Cl interstitial near the SiO2/Si3N4 interface, d = 2.5 Å from interface 2 into a-SiO2, bonding: 1 N (q = +1), 1 Si (q = -1) by HISS (remark: one site in one model; the same calculation in HSE06 missed its lab check) → trap energy ET − EV for the 0/-1 transition, with respect to the a-Si3N4 valence band 1.76 eV